Computed values

Compound; Case; Functional; Remark; Energy of the transition state less that on the clean surface, both relative to the gas [eV]
reaction Rh(C2H4)2(Cp)* + O* → Rh(cyclo[CCHCHCHCH])(C2H4)2* + OH* on Rh(211) precovered with 7.9 O per nm²; 1.78 nm² surface supercell; RPBE//rev-vdW-DF2; "the layer rearranges into a higher form than its reference, and a lower one may exist; the clean surface's cell may differ in width"; 2.79
(CH₃)₂NNH₂* → CH₃N(CH₂)NH₂* + H* on Ru(0001) at a precoverage of 1.3 COD per nm²; 1.59 nm² cell, cod: 1,5-cyclooctadiene; optB88-vdW//rev-vdW-DF2; "the same calculation in rev-vdW-DF2 missed its lab check on clean surfaces' barriers; the clean surface's cell may differ in width"; 0.40
the reaction HCOOH* → HCOO* + H* on Ir(111) precovered with 1.9 (EtCp) per nm²; 1.61 nm² cell; RPBE//rev-vdW-DF2; "it binds differently on the clean surface; the clean surface's cell may differ in width"; 0.18
SiH₃N(CH₃)₂* → SiH₂N(CH₃)₂* + H* step on Si-terminated CoSi₂(111) at a CO precoverage of 3.6 nm⁻²; 1.12 nm² surface supercell; optB88-vdW//rev-vdW-DF2; "the same calculation in rev-vdW-DF2 missed its lab check on clean surfaces' barriers; the clean surface was searched harder than the layer; the clean surface's value is doubtful"; 0.15